Calculated properties

Formula & Space group & System & Theory & Remark & Equilibrium activation energy of diffusion by W vacancies, from its most stable site (W-rich) [eV] & Equilibrium activation energy of diffusion by W vacancies, from its most stable site (C-rich) [eV] \\
\hline
W₂C & P3̄1m & Zr in solid solution, chemical potentials bounded by the elemental phases or spontaneous vacancy formation, competing compounds not considered & RPBE on r²SCAN geometries & the same calculation in r2SCAN missed its lab check & 4.36 & 4.31 \\